B substituting for Si at the metastable form of the coincidence interface of C54 TiSi2(001) with N-terminated wurtzite AlN(000-1), one solute atom per 0.79 nm², matched at 4:9 surface cells, rotated by 0.1°, AlN strained by 2.5% and 1.9%, with a the shortest axis and c the longest
functional: r2SCAN meta-GGA
remark: not checked against measurements; an idealized interface, with no sites tried inside the AlN; the clean interface may be only metastable
segregation energy from a substitutional site in bulk TiSi2 (negative if bound) (most stable site): -1.24 eV

C substituting for Si at the (113) twin boundary in C54 TiSi2, one solute atom per 0.72 nm², with a the shortest axis and c the longest
functional: r2SCAN meta-GGA
remark: not checked against measurements; the solute relaxes over 1 Å off that site
segregation energy from a substitutional site in bulk TiSi2 (negative if bound) (most stable site): -1.82 eV